Computed values

r²SCAN+rVV10 predicts that a short-circuited W(110)/Hf0.5Zr0.5O2(001)/W(110) capacitor with a polar Pca2_1 film (8 cation planes thick, ordered alloy, bcc W strained to fit the film, single domain, polarization counted from cubic fluorite, with Ga in place of all the outermost cations and 1/2 O removed for each outermost cation at its top interface, polarized away from the top interface, at the interface that the polarization points toward) (remark: not checked against measurements; an interface reacted) has a number of contacts per unit area between film Hf and electrode W atoms of 13.9 per nm², a minimum distance between Hf in the film and W in the electrode of 2.89 angstrom and an average Hf(film)–W(electrode) bond length of 3.28 angstrom.